First-principles data

Q: What does r2SCAN give for rhombohedral ZnNi2Ge3 in R3m, #160?
A: The heat of formation is -0.2 eV atom⁻¹.

Q: What does r2SCAN give for orthorhombic V3Zr2ScN3 in Pmmn, #59?
A: The mass density is 6.17 g/cc, the E_compound − E_competing phases is 15 meV/atom, the cohesive energy per atom is 6.24 eV atom⁻¹ and the N(EF) is 0.36 per eV per atom.

Task: estimate the r2SCAN result for tetragonal BiHf2 in I4/mmm, #139.
Answer: rigidity modulus 60 GPa and elastic modulus (E) 152 GPa

Q: What does r2SCAN+U give for monoclinic WLa2O6 in P21/c, #14?
A: The Wulff-shape surface energy Σγ_hkl A_hkl/ΣA_hkl is 0.85 J m⁻², the proportion of the equilibrium particle surface occupied by the dominant facet type is 16 %, the Wulff shape flatness is 1.11, the elongation of the Wulff shape is 1.05, the equilibrium crystal shape (ECS) sphericity Ψ is 0.94 and the ΔEf (5 nm particle) is -3.182 eV atom⁻¹.

Task: estimate the HSE06 result for tetragonal WSi2.
Answer: calculated electronic band gap 0.0 eV
Experimentally, WSi2 (hexagonal, P6222) has a band gap of 0.4 eV (film, from temperature dependence of resistivity, resistivity versus temperature).

Task: estimate the HSE06+D3 result for monoclinic Cd5ZnOHS5Cl in P21/m, #11.
Answer: total magnetic moment per atom 0.0 μB/atom

Q: What does r2SCAN give for the (112) orthorhombic Y5Ge4 surface in Cmce, #64?
A: The surface energy per unit area is 1.2 J m⁻².

Q: What does vdW-DF3-opt2 give for In3W2Se7 in P-6?
A: The atomic volume is 26 A^3/atom.

Q: What does PBEsol give for monoclinic Al2Ti in C2/m, #12?
A: The heat of formation is -0.4 eV atom⁻¹.

Task: estimate the HSE06, as a correction to r2SCAN result for the (001) tetragonal K6Rb6Cs2Si4Te3F24 surface in I-4m2, #119 (remark: about 0.5 eV less on a face of like energy).
Answer: electron affinity (EA) from the HSE06 hybrid functional 0.74 eV and HSE06 ionization potential of the most stable surface 3.81 eV

Q: What does r2SCAN+U give for rhombohedral NiBaO3 in R32, #155?
A: The mass density is 6.27 g/cc.

Task: estimate the r2SCAN+D4 result for trigonal La2CBr2 in P-3m1, #164.
Answer: K0 29 GPa

Task: estimate the r2SCAN result for orthorhombic AlSc3C3 in Pnma, #62.
Answer: heat of formation -0.6 eV atom⁻¹

Q: What does r2SCAN+rVV10 give for orthorhombic GaVGe in Fdd2, #43?
A: The maximum magnetic moment on an individual atom is 0.93 μB, the magnetisation μ0M is 0.00 T, the magnitude of the spin polarisation P at the Fermi energy is 0.00 % and the lowest energy among non-FM spin configurations, referenced to FM is -13 meV per magnetic atom.

Task: estimate the HSE06 result for triclinic AlMg2Sr2LiN4 in P1, #1.
Answer: calculated electronic band gap 2.9 eV

Task: estimate the r2SCAN result for rhombohedral Pb2SrLi6O6 in R-3, #148.
Answer: total magnetic moment per atom 0.0 μB/atom